We ran r2SCAN+rVV10 on Pm-3m ErMg(100) on P-3m1 La2O3(01-11) and found that its smallest cross-interface atomic separation is 2.11 Å and its interfacial dipole is 1.62 eV.
When the polar orthorhombic ZrO2(210)/wurtzite-derived Zn2PN3(100) interface is calculated with r2SCAN+rVV10, the work of separation is 1.90 J/m², the smallest cross-interface atomic separation is 1.94 Å and the interfacial dipole is -0.39 eV.
We ran HSE06 with spin–orbit coupling on the InAlAs (25% In)–InGaAs (56.25% In) heterointerface on a (001) InP substrate and found that its conduction band lineup (In0.5625Ga0.4375As measured from In0.25Al0.75As) is -0.816 eV, its valence band lineup (In0.25Al0.75As measured from In0.5625Ga0.4375As) is -0.336 eV, its calculated bandgap of In0.25Al0.75As is 1.753 eV and its calculated bandgap of In0.5625Ga0.4375As is 0.601 eV.
We ran r2SCAN+rVV10 on Fm-3m ZrO2(111) on R-3m AgScO2(0001) and found that its work of separation is 0.96 J/m², its smallest cross-interface atomic separation is 2.03 Å and its interfacial dipole is 0.00 eV.
We ran r2SCAN+rVV10 with HSE06 band edges on Pmmn CrSBr(001) on F-43m InAs(110) and found that its valence band lineup (CrSBr measured from InAs) is -1.07 eV and its conduction band lineup (CrSBr measured from InAs) is 0.37 eV.
We ran r2SCAN with hybrid band edges on amorphous Al0.8Sr0.2O1.02N0.25 on InP (remark: a learned potential made the glass; this method failed its lab check) and found that its conduction band offset (Al0.8Sr0.2O1.02N0.25 minus InP) is 2.385 eV and its valence band offset (barrier for holes from InP into Al0.8Sr0.2O1.02N0.25) is 1.777 eV.
We ran r2SCAN+rVV10 with HSE06 band edges on single-layer PtSe2 contacted by PtTe (remark: this method failed a lab check: a barrier's change between two contacts, against spectra) and found that its φBn is 0.885 eV and its φBp is 0.856 eV.
When the orthorhombic perovskite GdGaO3(110)/TiO2(101) [P42/mnm] interface is calculated with r2SCAN+rVV10, the work of separation is 1.88 J/m², the smallest cross-interface atomic separation is 1.92 Å and the interfacial dipole is -1.12 eV.
We ran r2SCAN with HSE06 band edges on crystalline Ti3Re in contact with a-ZrO2 (remark: a learned potential made the glass; doubtful) and found that its φBp is 4.197 eV.
We ran r2SCAN+rVV10 with HSE06 band edges on Fm-3m Rh(110) on I41/amd TbPO4(100) (remark: this method failed a lab check: a barrier's change between two metals on one substrate; 4f levels left out) and found that its φBn is 3.71 eV and its φBp is 4.20 eV.
When Fd-3m C(100) on F-43m ZnSe(100) is calculated with r2SCAN+rVV10, the smallest cross-interface atomic separation is 1.91 Å.
We ran r2SCAN with hybrid band edges on the a-Ta0.9Ga0.1O2.4/4H-SiC heterojunction (remark: a learned potential made the glass; this method failed a lab check: barrier for electrons) and found that its conduction band offset (Ta0.9Ga0.1O2.4 minus 4H-SiC) is 0.277 eV.